With detailed balance with unit sticking on r²SCAN+rVV10//rev-vdW-DF2, we obtain for CO adsorbed on Al-terminated Ni2Al3(10-11) (remark: the same calculation in rev-vdW-DF2 missed its lab check on binding energies) a log10 of the desorption rate constant in s⁻¹ at 200 °C of -0.2, a log10 of the desorption rate constant in s⁻¹ at 300 °C of 2.7 and a log10 of the desorption rate constant in s⁻¹ at 400 °C of 4.8.

Calculations on Al(CH3)2 adsorbed on Al-terminated θ-CuAl2(001) precovered with 2.2 Me-amd per nm² (1.83 nm² cell, Me-amd: N,N'-dimethylacetamidinate) with RPBE//rev-vdW-DF2 (remark: the same calculation in rev-vdW-DF2 missed its lab check on clean surfaces; the layer has a lower arrangement that the search missed) yield a formation energy w.r.t. Al(s) + CH<sub>4</sub>(g) + H<sub>2</sub>(g) of 1.64 eV.

With HSE06, we obtain for Hf on La's site next to a vacancy of O in hexagonal La2O3 [P-3m1] (in its lowest form at each charge) (remark: the supercell may bias an open shell's anisotropy; its two charges lie on unlike sites or axes; a charge isn't stable at this strain; not checked against measurements) a defect level E(+2/+1) − E<sub>v</sub>, (001) biaxial strain of +2% of 3.960 eV.

With LAK on r²SCAN geometries, we obtain for AlSb (F-43m) with C on 1.56% of the Al sites (2.7×10²⁰ cm⁻³) (periodic array of neutral dopants, at the undoped r2SCAN+rVV10 lattice, no spin-orbit coupling) (remark: not checked against measurements) a v<sub>doped</sub>/v<sub>undoped</sub> (conduction band velocity, supercell folding corrected, at the filling level for one electron per dopant) of 0.87, a spectral weight of the unfolded conduction band at the level corresponding to one electron per dopant of 69 %, a fraction of conduction-band weight on carbon at the level one electron per dopant would fill to of 6.5 % and a CB weight on replaced host atom (undoped, at E<sub>F</sub> for n = N<sub>dopant</sub>) of 0.7 %.

With DD-r²SCAN, we obtain for a Li–Y defect pair (Li<sub>Al</sub>–Y<sub>Al</sub>) in 2H-aluminum nitride (ground-state configuration in each charge state) (remark: not checked against measurements) a charge-state -2 relaxation volume, Fermi level pinned to the valence band edge of 15.9 Å³, a relaxation volume of the defect with charge -2, electron chemical potential at the CBM of 1.9 Å³, a strain derivative of the defect formation energy, dE_f/dε, for biaxial tension in the (001) plane, q = -2, E<sub>F</sub> at the VBM of -689 meV/%, a strain sensitivity of the defect formation energy under [100] uniaxial tensile stress, signed minimum over orientations (q = -2, Fermi level at VBM) of -254 meV/% and a max ∂E<sub>form</sub>/∂ε for [100] uniaxial stress, tension positive, maximum taken over orientations, charge state q = -2, ε<sub>F</sub> = VBM of -241 meV/%.

With LAK on r²SCAN geometries, we obtain for a Ga atom (bonded to 4 O; 2.40 Å from the defect) at interstitial H (charge +1; as a hydroxyl; nearest metals Zn at 2.4 Å, Ga at 2.4 Å, Zn at 2.5 Å, Zn at 2.7 Å and Ga at 2.9 Å) in a-GaZnO (Ga:Zn = 1:2) (remark: such values missed their lab check; a learned potential made the glass) a ⁷¹Ga C_Q of -21.7 MHz.

With rev-vdW-DF2, we obtain for HCO on EtCp-precovered Mo(110) (2.3 EtCp/nm²) (1.75 nm² surface supercell) (remark: this method missed its lab check on clean surfaces) a formation energy taking CH<sub>4</sub>(g), H<sub>2</sub>O(g) and H<sub>2</sub>(g) as reference states of 0.37 eV.

With r²SCAN-D4/SMD//B3LYP-D4, we obtain for the aqueous cleavage of the Si-Si bond of SiH(OH)-SiH2 in the ring SiH(OH)(SiH2)5 (a cluster model of amorphous silicon) by HF (3 further explicit waters, etchant at 1 mol/L, associative path) (remark: this method missed its lab check) a Gibbs free energy barrier at 25 °C (largest rise from the reactants or any preceding minimum) of 78.6 kJ mol⁻¹ and a log10 of the reaction rate per bond in 1/s from the Eyring equation at 25 °C with 1 M etchant of -1.0.

With PBEsol on r²SCAN geometries, we obtain for Ge migration by the vacancy mechanism in WSi2 [I4/mmm] (on Si's site, paired with a vacancy of Si) (remark: not checked against measurements; activation energies built on it missed their lab check) a migration barrier within the (001) plane of 0.81 eV, an upper bound on the barrier to 3D long-range migration, E<sub>m</sub> of 1.41 eV and a peak energy of the highest impurity–vacancy exchange step, measured from the most strongly bound impurity–vacancy pair of 0.55 eV.

With binary-encounter-Bethe (BEB) theory on G0W0 levels//ωB97X-D3(BJ), we obtain for gaseous BHI2 (name: diiodoborane) (remark: not checked against measurements) an electron energy at the ionization cross section maximum of 55 eV.

Calculations on the band of the symmetric C-H stretch of CH3 bonded to Si (the higher in wavenumber of 2 such; one mode per cell) at the reacting site after the step SiMe2(NMe2)2 → SiMe2(NMe2)* + NMe2* on adsorbate-free monoclinic HfO<sub>2</sub>(-111) (1.3 nm² supercell) with PBEsol (remark: not checked against measurements; the product may have lower forms) yield an out-of-plane IR intensity per cell of 0.1 km/mol.

Calculations on iodine loss from adsorbed SiClI<sub>2</sub> (SiClI<sub>2</sub>* → SiClI* + I*) on the Mo/Si-terminated (110) slab of tetragonal MoSi<sub>2</sub> with optB88-vdW//rev-vdW-DF2 (remark: not checked against measurements) yield a ΔE<sub>r</sub> (each adsorbed species calculated separately) of -0.12 eV.